Calculated properties

r²SCAN+rVV10 run on ordered Cs₂K₀.₅Na₀.₅Sb [#187] finished: me* = 0.21 m_0
r²SCAN+rVV10 run on ordered Ba₀.₅Ca₀.₅Se [#129] finished: atomic volume = 31.4 Å³ per atom
r²SCAN+rVV10 shifted to the HSE06 gap run on BaMnSe₃ [#15] finished: refractive index at 589 nm at 20° to the c axis = 3.37, refractive index nb at 589 nm = 2.84, n (λ = 589 nm, E at 27° to a) = 2.99
DFT (r2SCAN) run on Fe₄Ir₂InSi [#115] finished: calculated band gap with SOC = 0.00 eV
DFT (r2SCAN) run on Sr₂ZnIrO₆ [#87] finished: ∂Eg/∂p = -5.7 meV/GPa, calculated ∂Eg/∂(ln V) = 0.85 eV, calculated logarithmic volume derivative of the minimum direct bandgap = 1.08 eV, d ln M/d ln V = 0.12, K = 149 GPa
DFT (r2SCAN) run on YNiP [P-6m2] finished: unscreened free-electron (Drude) plasma energy = 4.15 eV, minimum unscreened ħω_p over polarizations = 3.67 eV, lowest volume plasmon energy Ep = 16.97 eV, LSPR quality factor −ε′/ε″ (λ = 633 nm) = 0.27, total solar absorptance of an opaque surface = 52 %, fraction of daylight transmitted by a 10-nm-thick film = 46 %
DFT (r2SCAN) run on Ti₂WSi₆ [#21] finished: single-crystal elastic constant C11 = 372 GPa, single-crystal elastic constant C12 = 62.6 GPa, single-crystal elastic constant C13 = 72.3 GPa, single-crystal elastic constant C22 = 370 GPa, single-crystal elastic constant C23 = 65.0 GPa, single-crystal elastic constant C33 = 467 GPa
r²SCAN+rVV10 run on C32H22F2N6NiS4 [P-1] finished: electron effective mass at 11° from the b axis = 15 m_0, CB effective mass me* at 8° from the a* direction = 19 m_0, effective mass of electrons at an angle of 11° to the normal of the ab plane = 39 m_0